Si dangling-bond defect of the Si_2O≡Si type near the interface of HfSiO4 on Si(001), 0.6 Å into the Si from interface 2, the lower (001) face of Si against HfSiO4, total charge 0, reaction: Si• + HCl → Si-Cl + H | r2SCAN+rVV10 (remark: one path at one site in one model; an end point may not be fully relaxed; not checked against measurements) | reaction energy from separated reactants to separated products 0.62 eV
free monolayer of h-BN, one impact of a neutral 25 eV Ar atom, incident along the normal, on a line that passes 0.08 Å from N at the top and 1.38 Å from B at the top, slab at 0 K, at the moment of the greatest force on the projectile | RPBE on r2SCAN geometries (remark: not checked against measurements; one trajectory, not a mean) | potential energy (relative to the slab at rest and the projectile far away) 10.37 eV
hydroxylated wurtzite ZnO(10-10), with 3.0 terminal OH, 3.0 bridging OH and 3.0 H2O per nm², N atom (in C4H13N2Si; bonded to 2 C and Si; accepting an H bond from O) of the adsorbed product of the step O-H* + SiH(NMe2)3 → O-SiH(NMe2)2* + HNMe2, coverage 0.75 per nm² | r2SCAN+rVV10 (remark: the product may have lower forms) | shortest bond length N-C 1.46 Å | longest bond length N-C 1.47 Å | bond length N-Si 1.76 Å | hydrogen-bond length from H to its acceptor (accepted from O) 1.74 Å | height above the adsorbate-free surface's top heavy atom 2.0 Å
cubic Ni3Si in No. 221, Ga_i center | DFT-r2SCAN (remark: not checked against measurements; it pushes an atom of Si off its site) | solution energy (against bulk Ga) 3.54 eV
aqueous GaF2(H2O)-OGa(OH)2(H2O), before any attack on the bond shown by the dash | ωB97M-V/SMD//B3LYP-D4 | Ga-O Wiberg bond order (bond to the leaving group) 0.49 | intrinsic atomic orbital charge on the central Ga 1.52 e | intrinsic atomic orbital charge on the leaving O -0.82 e | HOMO energy -11.166 eV | LUMO energy (may be a diffuse state) 0.209 eV
2H-MoTe2 (P63/mmc) with a substitutional C_Te density of 5.4×10²⁰ cm⁻³ (2.08% of the Te sublattice), layered bulk, neutral dopants in a periodic supercell, undoped r2SCAN+rVV10 lattice parameters, without SOC | r2SCAN on r2SCAN+rVV10 geometries (remark: not checked against measurements) | calculated mean energy of the impurity band in the gap (above the valence band edge) 0.78 eV | calculated bottom of the impurity band in the gap (above the valence band edge) 0.73 eV | calculated top of the impurity band in the gap (above the valence band edge) 0.84 eV | filling of the impurity band in the gap 0.0 % | share on C of the impurity band in the gap 8 % | share on C's neighbors of the impurity band in the gap 10 %
third transition state in the aqueous cleavage of the Si-O bond of Si(NH2)3-OSiH3 (a cluster model of silicon oxynitride) by HO2⁻ (keeping its O-O bond), 3 further explicit waters, etchant at 1 mol/L, associative path; at this point: Si-O forms | ωB97M-V/SMD//B3LYP-D4 | Si-O Wiberg bond order (bond to the leaving group) 0.60 | intrinsic atomic orbital charge on the central Si 1.74 e | intrinsic atomic orbital charge on the leaving O -1.02 e | Si-O Wiberg bond order (forming bond) 0.13
interstitial hydrogen in amorphous indium tungsten oxide (In:W = 14:1), 3-site average, 3 In around the site | DFT-HSE06 (remark: a learned potential made the glass; not checked against measurements; in r2SCAN it would probably ionise first at most sites) | lowest single-hop barrier (charge -1, H moves among the metals) 0.72 eV